Computed values

Task: estimate the DFT-r2SCAN result for Y-doped wurtzite AlN with Y on 8.33% of cation sites ((0001) film, -2% biaxial strain, one Al44Y4N48 SQS) (remark: the same calculation in r2SCAN+rVV10 missed its lab check).
Answer: high-frequency dielectric constant perpendicular to the c axis 4.41 and high-frequency relative permittivity ε_∞ along c 4.62

Task: estimate the DFT-HSE06 result for wurtzite AlN with B on 6.25% of the cation sites (stress-free, one quasi-random Al45B3N48 cell) (remark: the same calculation in r2SCAN+rVV10 missed its lab check).
Answer: high-frequency dielectric constant perpendicular to the c axis 4.19 and high-frequency relative permittivity ε_∞ along c 4.36

Q: What does DFT-PBEsol give for wurtzite Al0.67Sc0.33N doped with Be on 6.25% of cation sites and charge-compensated by vacancies on 2.08% of the N sites (stress-free, Al29Sc16Be3N47 SQS supercell, one configuration) (remark: the same calculation in r2SCAN+rVV10 missed its lab check)?
A: The high-frequency dielectric constant perpendicular to the c axis is 5.47 and the high-frequency relative permittivity ε_∞ along c is 5.83.

Task: estimate the DFT-PBEsol result for wurtzite AlN co-doped with Zn (8.33% of cation sites) and Ti (8.33% of cation sites) ((0001) film, 0% biaxial strain, one Al40Zn4Ti4N48 SQS) (remark: the same calculation in r2SCAN+rVV10 missed its lab check).
Answer: high-frequency dielectric constant perpendicular to the c axis 5.12 and high-frequency relative permittivity ε_∞ along c 5.60

Task: estimate the r²SCAN+rVV10 result for Y-doped wurtzite AlN with Y on 33.3% of cation sites ((0001) film, +2% biaxial strain, one Al32Y16N48 SQS) (remark: this method missed its lab check).
Answer: high-frequency dielectric constant perpendicular to the c axis 5.20 and high-frequency relative permittivity ε_∞ along c 5.28

Task: estimate the DFT (LDA) result for wurtzite Zn0.67Mg0.33O with 8.33% of the anions replaced by Se (stress-free, Zn32Mg16O44Se4 SQS supercell, one configuration) (remark: the same calculation in r2SCAN+rVV10 missed its lab check).
Answer: high-frequency dielectric constant perpendicular to the c axis 4.41 and high-frequency relative permittivity ε_∞ along c 4.58

Task: estimate the DFT (LDA) result for La-doped wurtzite AlN with La on 33.3% of cation sites ((0001) film, +1% biaxial strain, one Al32La16N48 SQS) (remark: the same calculation in r2SCAN+rVV10 missed its lab check).
Answer: high-frequency dielectric constant perpendicular to the c axis 6.65 and high-frequency relative permittivity ε_∞ along c 6.57

Task: estimate the DFT-PBEsol result for Sc-doped wurtzite AlN with Sc on 33.3% of cation sites ((0001) film, -1% biaxial strain, one Al32Sc16N48 SQS) (remark: the same calculation in r2SCAN+rVV10 missed its lab check).
Answer: high-frequency dielectric constant perpendicular to the c axis 5.38 and high-frequency relative permittivity ε_∞ along c 5.67

Task: estimate the DFT (LDA) result for wurtzite Zn0.67Mg0.33O doped with La (12.5% of cation sites), charge-compensated by cation vacancies (6.25% of cation sites) (stress-free, Zn23Mg16La6O48 SQS supercell, one configuration) (remark: the same calculation in r2SCAN+rVV10 missed its lab check).
Answer: high-frequency dielectric constant perpendicular to the c axis 4.03 and high-frequency relative permittivity ε_∞ along c 4.08

Q: What does DFT-HSE06 give for wurtzite ZnO doped with La (4.17% of cation sites), charge-compensated by cation vacancies (2.08% of cation sites) (stress-free, Zn45La2O48 SQS supercell, one configuration) (remark: the same calculation in r2SCAN+rVV10 missed its lab check)?
A: The high-frequency dielectric constant perpendicular to the c axis is 3.72 and the high-frequency relative permittivity ε_∞ along c is 3.80.

Q: What does r²SCAN+rVV10 give for wurtzite AlN co-doped with B (12.5% of cation sites) and Y (12.5% of cation sites) (stress-free, Al36B6Y6N48 SQS supercell, one configuration) (remark: this method missed its lab check)?
A: The high-frequency dielectric constant perpendicular to the c axis is 4.73 and the high-frequency relative permittivity ε_∞ along c is 4.83.

Q: What does r²SCAN+rVV10 give for Sc-doped wurtzite AlN with Sc on 27.1% of cation sites ((0001) film, 0% biaxial strain, one Al35Sc13N48 SQS) (remark: this method missed its lab check)?
A: The high-frequency dielectric constant perpendicular to the c axis is 4.83 and the high-frequency relative permittivity ε_∞ along c is 5.05.